compound  symmetry  system  method  result
V$_{2}$Mo  I4/mmm  -  r2SCAN meta-GGA  computed E$_{gap}$ 0.00 eV
In$_{4}$GaP$_{4}$As  I$\bar{4}$m2  point defect Se$_\text{P}$ (next to 4 In), 1 of 12 replaced  WC  computed largest E$_{g}$ near the Fermi energy 0.366 eV; computed HOMO-LUMO energy gap ΔE$_{HL}$ 0.000 eV